DFT results

## Pt2Te3 [R-3m]
DFT-r2SCAN results
highest phonon energy ħω_max: 22 meV